GeRuS (Pmn21) / DFT-HSE06 / calculated least direct gap: 1.71 eV / calculated band gap with spin-orbit coupling: 1.35 eV
Zn2P4O12·8H2O (P-1) / DFT-r2SCAN / energy above hull: 22 meV/atom / cohesive energy: 4.19 eV/atom / density: 2.44 g/cm³